Within rev-vdW-DF2//PBE0-D3(BJ), the gas-phase reaction Ir(hfac)(CO)2 → Ir(CF3)(CO)2 + CF3C(O)CHCO (hfac: hexafluoroacetylacetonate) (remark: the same calculation in ωB97M-V missed its lab check on main-group barriers; the saddle lies below the separated products; a bond opens before this saddle, over an unknown barrier) is found to have an activation enthalpy at 298 K (one step) of 220.6 kJ/mol.

the gas-phase reaction HF + Si(OCH3)(OSiH3)3 → CH3OH + SiF(OSiH3)3 (second reactant: a molecular model of a methoxy group; surface modeled: silica) was studied in PBE0-D3(BJ)//ωB97X-D3(BJ) (remark: not checked against measurements), where its Δ‡H at 298 K (singlet PES, referenced to separated reactants) equals 48.1 kJ/mol.